According to HISS, near-interface C_Si in SiO2/4H-SiC (polar faces) (0.8 Å into the 4H-SiC from interface 1, the Si face, (0001), of 4H-SiC against SiO2, at a site bonded to 3 C + 1 O) (remark: one site in one model; a metastable level in HSE06; not converged with the cell's size; the same calculation in HSE06 missed its lab check) has an E(-1/-2) − E_V in terms of the 4H-SiC valence band edge of 3.49 eV.